We ran HSE06@PBE on the (100) surface plane of tetragonal SnSi2Ge3 [I-4m2, no. 119] (6.1 Å film, hydrogen-capped) and found that its electron affinity is 3.1 eV.

We ran PBE+D3(BJ) on a Sb dopant on a Te site in trigonal MoReS3Te [P3m1, no. 156] (1 in 4) and found that its substitution energy E_sub is -0.2 eV.

When orthorhombic HgGeSe2 [Pmn21, no. 31] is calculated with DFT (PBE) (remark: doubtful: it relaxed to a cell whose proportions differ from the given one's by over 8%), the calculated minimum vertical band gap is 0.607 eV.

We ran DFT (PBE) on the (001) surface plane of orthorhombic Ta2B [Pbcn, no. 60] (5.6 Å film) (remark: doubtful: it includes the strain energy of another functional's geometry) and found that its surface formation energy is 2.9 J/m^2.

We ran DFT (r2SCAN) on a Zr dopant on a Ti site (next to 3 Ge and 7 Si) in monoclinic Ti2GeSi3 [C2, no. 5] (1 in 12) (remark: doubtful: it includes the strain energy of another functional's geometry) and found that its substitution energy E_sub is 0.2 eV.

We ran PET-OMAD-S (machine-learned potential) on the (010) surface of In2AlP3 [Cc] (3.5 Å film) and found that its surface formation energy is 0.6 J/m^2.

When rhombohedral Cu3TaSeS3 [R3m, no. 160] is calculated with DFT (PBEsol), the bulk modulus K is 44 GPa.

When cubic Nb [Im-3m, no. 229] is calculated with optB88-vdW, the bulk modulus K is 172 GPa. Measurements on Nb (Im-3m) find a bulk modulus of 170.2 GPa (bcc).